1. KHC₂O₄ (P2₁/c): r2SCAN+rVV10 per-atom electron population of the occupied O(2p) states 4.7, normalized first moment of the occupied O 2p projected density of states about the VBM -3.39 eV
2. PtCuAgIn (F-43m): r2SCAN meta-GGA per-atom electron population of the occupied In(5s) states 1.2, band center ε_5s − EF of occupied In states -6.74 eV, per-atom electron population of the occupied In(5p) states 2.5, band center ε_5p − EF of occupied In states -3.90 eV
3. C7H8Br2Pd (Pnma): r2SCAN+rVV10 per-atom electron population of the occupied Pd(4d) states 8.6, normalized first moment of the occupied Pd 4d projected density of states about the VBM -2.32 eV, per-atom electron population of the occupied C(2p) states 3.0, per-atom electron population of the occupied H(1s) states 0.7, normalized first moment of the occupied H 1s projected density of states about the VBM -5.97 eV, per-atom electron population of the occupied Br(4p) states 5.5
4. PdCd₂In (P6₃/mmc): r2SCAN meta-GGA per-atom electron population of the occupied In(5p) states 2.7, band center ε_5p − EF of occupied In states -3.05 eV
5. NbNiAu (P-6m2): r2SCAN meta-GGA per-atom electron population of the occupied Nb(4d) states 4.4, band center ε_4d − EF of occupied Nb states -2.27 eV, per-atom electron population of the occupied Ni(3d) states 8.8, band center ε_3d − EF of occupied Ni states -1.42 eV, per-atom electron population of the occupied Au(5d) states 9.5, band center ε_5d − EF of occupied Au states -5.39 eV
6. AuIn₂Te (Pmn2₁): r2SCAN+rVV10 per-atom electron population of the occupied Au(5d) states 9.6, band center ε_5d − EF of occupied Au states -4.98 eV, per-atom electron population of the occupied In(5s) states 1.4, band center ε_5s − EF of occupied In states -5.14 eV, per-atom electron population of the occupied In(5p) states 1.7, per-atom electron population of the occupied Te(5s) states 1.7
7. EuMn2Sb2 (P-3m1): r2SCAN+rVV10 per-atom electron population of the occupied Eu(5d) states 1.6, per-atom electron population of the occupied Eu(4f) states 6.9, band center ε_4f − EF of occupied Eu states -0.34 eV, per-atom electron population of the occupied Mn(3d) states 5.4, band center ε_3d − EF of occupied Mn states -3.95 eV, per-atom electron population of the occupied Sb(5s) states 1.6
8. YZr₃Ir₂ (Pmc2₁): r2SCAN meta-GGA per-atom electron population of the occupied Y(4d) states 2.1, band center ε_4d − EF of occupied Y states -2.13 eV, per-atom electron population of the occupied Zr(4d) states 3.0, band center ε_4d − EF of occupied Zr states -2.24 eV, per-atom electron population of the occupied Ir(5d) states 7.9, band center ε_5d − EF of occupied Ir states -3.14 eV
9. Zr₆AgTe₂ (P-62m): r2SCAN meta-GGA per-atom electron population of the occupied Zr(4d) states 3.2, band center ε_4d − EF of occupied Zr states -1.75 eV, per-atom electron population of the occupied Ag(4d) states 9.6, band center ε_4d − EF of occupied Ag states -5.86 eV, per-atom electron population of the occupied Te(5s) states 1.6, band center ε_5s − EF of occupied Te states -13.16 eV
10. LaRuIn4 (Cmcm): r2SCAN meta-GGA per-atom electron population of the occupied In(5s) states 1.1, band center ε_5s − EF of occupied In states -5.44 eV, per-atom electron population of the occupied In(5p) states 1.9, band center ε_5p − EF of occupied In states -2.79 eV
11. β-YAl₃: r2SCAN meta-GGA per-atom electron population of the occupied Y(4d) states 2.5, band center ε_4d − EF of occupied Y states -2.23 eV, per-atom electron population of the occupied Al(3p) states 2.1, band center ε_3p − EF of occupied Al states -3.19 eV
12. C₂₄H₂₆N₄S₂ (P-1): r2SCAN+rVV10 per-atom electron population of the occupied C(2p) states 2.9, normalized first moment of the occupied C 2p projected density of states about the VBM -5.01 eV, per-atom electron population of the occupied H(1s) states 0.7, normalized first moment of the occupied H 1s projected density of states about the VBM -5.26 eV, per-atom electron population of the occupied N(2p) states 3.6, normalized first moment of the occupied N 2p projected density of states about the VBM -3.72 eV